Calculated properties

V_O–Cl complex near the a-Al2O3/a-SiO2 interface (0.6 Å into the amorphous Al2O3 from interface 1) was studied in r2SCAN meta-GGA (remark: one site in one model; includes a wider rearrangement of the stack; its depth differs with its charge; the same calculation in HSE06 missed its lab check), where its E(+1/-1) − EV, with EV of amorphous Al2O3 equals 3.11 eV.